DFT results

HSE predicts that Rb2ZnSnTe4 (I-42m, no. 121) has a calculated direct band gap of 1.924 eV and a harmonic average of the effective mass of holes over crystal directions of 0.681 m₀.
HSE gives Sr3Mg2Ag2Sb4 (P-3m1) (on the lattice of Sr3Mg2Ag2As4) a calculated direct band gap of 1.378 eV.
HSE predicts that SrPbPI (Pmm2, no. 25) (using the SrPbPBr cell parameters) has a calculated direct band gap of 1.559 eV and a 50th-percentile optical transition energy of 4.378 eV.
r2SCAN+rVV10 predicts that InGeTe3 (P-31m, no. 162) (+0.5% (0001) biaxial strain) has a calculated direct band gap of 0.995 eV.
MS2 predicts that Mg2TaN3 (C2/c) (+1.5% uniaxial strain along [010]) has a calculated direct band gap of 2.618 eV.
r2SCAN+D3(BJ) predicts that C6H2F4O2 (P21/c, no. 14) (+2% (010) biaxial strain) has a calculated direct band gap of 3.342 eV.
B1WC predicts that HgBe2Zn2STe4 (P1) has a calculated direct band gap of 2.386 eV.
HSE gives SiGeO4 (I-4, no. 82) (sheared by +5.4% between the [100] and [001] axes) a calculated direct band gap of 6.807 eV, a total energy per atom referenced to zero strain of 3.548 meV atom⁻¹ and a shearing stress of 1.391 GPa.
GGA-PBEsol gives NbVO5 (P4/nmm, no. 129) (+2% axial strain in the [001] direction) a calculated direct band gap of 1.675 eV.
GGA-PBEsol gives Na2SiMoN4 (I-4, no. 82) (+4.5% biaxial strain in (001), no Poisson relaxation) a calculated direct band gap of 2.407 eV.
HSE predicts that Rb2KNaCu2Sb2 (Pm) has a calculated direct band gap of 1.834 eV.
B3PW91 gives half-Heusler TiPtGe (+1.2% (110) biaxial strain) a calculated direct band gap of 2.851 eV.
mTASK predicts that C6H4ClNO (P21) (at 0.5 GPa) has a calculated direct band gap of 1.760 eV.
HSE gives InSnO3 (P-31m, no. 162) (-1.6% (0001) biaxial strain) a calculated direct band gap of 2.631 eV and a 50th-percentile optical transition energy of 7.903 eV.
DFT-LDA gives C4H5BrClN3 (P-1, no. 2) (+4.5% (001) biaxial strain) a calculated direct band gap of 2.455 eV.
HSE gives Ca3SiN3 (R-3, no. 148) (using the Sr3SiN3 cell parameters) a calculated direct band gap of 1.337 eV.